vacant O site near the boundary between non-crystalline Al2O3 and non-crystalline InGaZnO4 (1.6 Å into the a-InGaZnO4 from interface 2) was studied in TASK (remark: one site in one model; one charge is only metastable; the glass itself may hold the carrier; includes a wider rearrangement of the stack; a lower structure may be missing; the same calculation in HSE06 missed its lab check), where its +2/+1 CTL referenced to the VBM of amorphous InGaZnO4 equals 2.50 eV.
Within r2SCAN, substitutional C on the O site near the a-SiO2/a-InGaZnO4 interface, model 2 (2.0 Å into the a-InGaZnO4 from interface 1) (remark: one site in one model; one charge is only metastable; the glass itself may hold the carrier; includes a wider rearrangement of the stack; an unsure charge correction; the same calculation in HSE06 missed its lab check) is found to have a +4/+3 CTL referenced to the VBM of amorphous InGaZnO4 of 2.02 eV and a +4/+1 CTL referenced to the VBM of amorphous InGaZnO4 of 1.78 eV.